First-principles data

When polar orthorhombic ZrO2 (space group Pca2_1) with 3.12% of the cations replaced by Sr and 3.12% by W (stress-free, one quasi-random Zr30SrWO64 cell) is calculated with r²SCAN+rVV10, the mean Z* of Sr is 2.65 e, the mean Z* of Zr is 5.39 e, the mean Z* of W is 6.78 e and the mean Z* of O is -2.67 e. We ran r²SCAN+rVV10 on Sr-doped tetragonal (P42/nmc) ZrO2 with Sr on 6.25% of cation sites and compensating vacancies on 3.12% of O sites (clamped to the polar phase's (001) plane at 0% biaxial strain, in its own lowest orientation, one quasi-random Zr30Sr2O62 cell) (remark: the tetragonal cell is distorted, and is tetragonal only on average) and found that its mean Z* of Sr is 2.56 e, its mean Z* of Zr is 5.36 e and its mean Z* of O is -2.67 e. When polar orthorhombic (Pca21) Hf0.5Zr0.5O2 with Sr on 3.12% of the cation sites and compensating vacancies on 1.56% of the O sites ((111) film at +1% biaxial strain, one quasi-random Zr16Hf15SrO63 cell) is calculated with r²SCAN+rVV10, the mean Z* of Sr is 2.64 e, the mean Z* of Hf is 5.23 e, the mean Z* of Zr is 5.29 e and the mean Z* of O is -2.63 e.